First-principles data

HSE gives Mo1 Nb2 O8 [Cmm2] (+3% biaxial strain parallel to (001), zero out-of-plane strain) (remark: doubtful: two programs disagree under PBEsol) a ΔE vs. the undeformed cell of 38.16 meV/atom.

optB88-vdW predicts that MgHg4S5 [P63mc] (remark: doubtful: it includes the strain energy of another functional's geometry) has a formation energy from the elements of -0.62 eV per atom.

MS1 gives Au1 P1 Ru1 [F4̄3m] a density of electronic states g(E) within roughly 0.2 eV on either side of the Fermi level of 0.521 states/eV per atom and a mean Fermi velocity ⟨v_F⟩ of 4.463 10⁵ m/s.

r²SCAN predicts that C1 Ga1 La1 Sc1 Y1 [Pmmm] (under biaxial strain of +1.6% in the (001) plane) has a density of electronic states g(E) within roughly 0.4 eV on either side of the Fermi level of 0.445 states/eV per atom, a ΔE vs. the undeformed cell of 5.516 meV/atom and an average in-plane stress (σ_xx + σ_yy)/2 (tensile > 0) of 2.338 GPa.

PET-OMat-S (machine-learned potential) predicts that Bi2 O8 Pd1 Pt1 [P2/m] has a G_H of 60.58 GPa, an E_VRH of 160.2 GPa, an isotropic Poisson ratio (VRH) of 0.322, a longitudinal wave speed c_L in a polycrystal of 5.131 km s⁻¹, a speed of sound (shear waves, polycrystal) of 2.628 km s⁻¹ and a Debye temperature derived from elastic moduli of 369.3 K.

SevenNet-l3i5 (machine-learned potential) predicts that Ge2 Ni2 Np1 [I4/mmm] (remark: not the ground state) has a cell volume per atom of 16.3 Å³/atom.

HSE predicts that IrCoGa2 [P4/mmm] has a magnetic moment of 0.25 μ_B/atom.

LDA predicts that C₆H₄BClF₃NO₂ [C2/c] has a theoretical E_g of 3.81 eV.

PBEsol+DMFT gives Bi1 Ni1 Rh1 Sb1 Sr1 [P4/nmm] (+6.75% [100]/[001] shear strain) a largest paramagnetic-state d-shell local moment at long times of 0.111 Bohr magnetons, an instantaneous d-shell moment (maximum over sites) of 1.130 Bohr magnetons and a quasi-particle mass in units of the bare band mass of 1.170.

PBEsol+DMFT gives Co2 Te1 [Cmcm] a largest paramagnetic-state d-shell local moment at long times of 0.691 Bohr magnetons, an instantaneous d-shell moment (maximum over sites) of 1.589 Bohr magnetons and a quasi-particle mass in units of the bare band mass of 2.059.

BEEF-vdW gives V5Cu [P4/mmm] a density of electronic states g(E) within roughly 0.2 eV on either side of the Fermi level of 1.378 states/eV per atom.

GGA-PBEsol predicts that Ce1 K3 S8 Sb2 [P2₁/c] has a ρ of 3.036 g/cc, an average nearest-neighbor distance ⟨d_NN⟩ of 2.571 Å, a lattice parameter a of 9.725 Å, a b-axis length of 16.80 Å, a lattice parameter c of 10.17 Å and a lattice angle β of the conventional cell of 94.18 deg.

HSE gives AlB2-type MnB2 [P6/mmm] (remark: not the ground state) a magnetic moment of 1.11 μ_B/atom. Experimentally, MnB2 (P6/mmm) has a saturation moment per atom of 0.0633 μB (AlB2 type).

r²SCAN gives La4Ni3PtO10 [P-1] (-3% biaxial strain in the (001) plane, other dimensions held) a maximum local spin moment of 1.607 Bohr magnetons, a ΔE vs. the undeformed cell of 26.99 meV/atom and an average in-plane stress (σ_xx + σ_yy)/2 (tensile > 0) of -12.12 GPa.

mBJ predicts that Fe1 La2 Li1 O6 [R3̄] (ε_[0001] = +0.75%, uniaxial) (remark: not the ground state) has a theoretical E_g of 1.54 eV.

GGA-PBEsol gives Ag3Zn8 [C2/m] a theoretical E_g of 0.00 eV.

PET-MAD-S 1.6+D3(BJ) (machine-learned potential) gives C₁₀H₇N₃ [P1̄] (under biaxial strain of +2.4% in the (010) plane) a ΔE vs. the undeformed cell of 0.623 meV/atom and an average in-plane stress (σ_xx + σ_yy)/2 (tensile > 0) of 0.442 GPa.

r²SCAN gives NaFeAlH6 [P312] (remark: doubtful) a hole effective mass (harmonic mean over directions) of 6.345 m0.

GGA-PBEsol gives Al1 Ga1 Nb2 [F222] a theoretical E_g of 0.00 eV.

r²SCAN gives Al3 As2 In3 P4 [P3m1] (under biaxial strain of +3% in the (0001) plane) an electron band mass of 0.11 m0.

GGA-PBEsol predicts that Bi1 Ca2 Se6 Ti1 [R3̄] has a cell volume per atom of 26.4 Å³/atom.

HSE predicts that O8 S2 Sn1 [C2/m] (at 3 GPa) has an electron band mass of 0.67 m0.

HSE03 predicts that C1 N1 S2 Y4 [P2/m] has a theoretical E_g of 0.00 eV.

MGGAC gives Mg3 Nb6 O11 [P3̄m1] a theoretical E_g of 0.59 eV.